Simulation summary

monoclinic Ni3NbMg2Sb3 (No. 9); r2SCAN shifted to the HSE06 gap; calculated absorption onset relative to the band gap 0.44 eV; direct absorption onset at α = 10 μm⁻¹ 1.22 eV; direct absorption coefficient at 589 nm 46 per μm; theoretical maximum power conversion efficiency of a 0.5 μm thick solar cell from direct absorption 17.3 %
tetragonal Al3Mn4V (No. 123); r²SCAN; saturation magnetization 1.14 T; spin polarization of the density of states at the Fermi level -19 %